formula & space group & method & result \\
\hline
Al$_2$BaSiO$_6$ & R32, #155 & DFT (r2SCAN) & density 3.45 g/cm³; energy above competing phases 51 meV/atom; cohesive energy 6.33 eV/atom \\
Re$_2$TiO$_6$ & Pbcn, #60 & r2SCAN+U & density 9.13 g/cm³; energy above competing phases 79 meV/atom \\